DFT results

Q: What does DFT (PBEsol) give for RhCs2Br5 in P4/mmm?
A: The calculated band gap is 0.00 eV.

Task: estimate the DFT (r2SCAN) result for GaAl2Zn3Au3Ti3 in P-1 (P-1 order with 44% unlike pairs).
Answer: calculated band gap 0.00 eV

Task: estimate the M06-SX result for C6H10INO2 in P-1.
Answer: calculated band gap 5.46 eV

Task: estimate the DFT (PBEsol) result for Ca2Si3O8 in C2/m (-0.5% biaxial strain in the (001) plane).
Answer: calculated band gap 4.45 eV

Task: estimate the hybrid DFT (HSE06) result for SrVAlS4 in P4/nbm.
Answer: calculated band gap 2.36 eV

Q: What does hybrid DFT (HSE06) give for In2KNaO2 in Cm?
A: The calculated band gap is 0.56 eV.

Q: What does sX-LDA give for NiMnF6 in R-3?
A: The calculated band gap is 4.10 eV.

Q: What does r²SCAN0 give for CH4N2S in Pmc21 (at 1 GPa)?
A: The calculated band gap is 5.45 eV.